4H-SiC (P6$_3$mc, hexagonal), substitutional Se on the C site, 4H polytype, +2 charge state at the carbon h site / r²SCAN / distance from Se to Si (the 3 nearest Si) 2.24 Å / stretching force constant between Se and Si (the 3 nearest Si) 10.9 eV/Å² / distance from Se to Si (the 4th nearest Si) 2.26 Å / stretching force constant between Se and Si (the 4th nearest Si) 10.1 eV/Å²
diamond cubic Si, Se at a substitutional site, q = +1, 1 unpaired spin / HSE06 (remark: from a small supercell, whose images affect the defect strongly) / distance from Se to Si (the 3 nearest Si) 2.52 Å / stretching force constant between Se and Si (the 3 nearest Si) 2.0 eV/Å² / distance from Se to Si (the 4th nearest Si) 2.52 Å / stretching force constant between Se and Si (the 4th nearest Si) 3.1 eV/Å²